Computed values

Calculations on BaNb₅O₈ (space group P4/m, #83) with r²SCAN, for the best-conducting or the mean polarisation (remark: above a zero of ε1 at 0.70 eV that is too damped to count) yield a lowest plasmon resonance energy (max-conductivity or avg. polarization) of 2.99 eV.
With DFT (r2SCAN), we obtain for NaZrSe₂ (space group R3̄m, #166) a volumetric mass density of 5.01 g/cm3, an energy relative to competing phases of 14 meV atom⁻¹, an atomisation energy per atom of 4.49 eV per atom and an electronic DOS g(E_F) of 0.43 per eV per atom.
With DFT (r2SCAN), we obtain for ThTe₂I₂ (space group P1̄, #2) a highest hole effective mass in any crystal direction of 21.44 m₀, a splitting between the top two valence bands at the VBM of 0.34 eV, a minimum interband spacing to the next-higher band over near-edge electron states of 0.28 eV, a minimum VB1–VB2 splitting over states near the VBM of 0.24 eV and an avg. in-plane m_h* from r2SCAN of 2.59 m₀.
Calculations on 2H-LiTaSe₂ with DFT (r2SCAN) yield a total magnetic moment per atom of 0.00 Bohr magnetons per atom.
With DFT (r2SCAN), we obtain for NdNiAs (space group P6₃/mmc, #194) a formation energy from the elements of -1.16 eV per atom.
Calculations on Ba₂HfO₄ (space group I4/mmm, #139) with DFT (r2SCAN) yield a high-frequency dielectric constant ε_∞ of 4.07, a min ω_opt(Γ) of 86 cm-1, a highest Γ-point phonon frequency including LO–TO splitting of 640 cm-1 and a mean wavenumber of the polar vibrational modes of 138 cm-1.
With DFT (r2SCAN), we obtain for SrIr₂Ge (space group R3̄m, #166) a volumetric mass density of 10.14 g/cm3, an atomisation energy per atom of 5.30 eV per atom and an electronic DOS g(E_F) of 0.72 per eV per atom.
Calculations on AgCuGa₂O₄ (space group R3̄m, #166) with DFT (r2SCAN) yield a calculated Kane energy parameter of the lowest vertical band-to-band transition of 0.00 eV.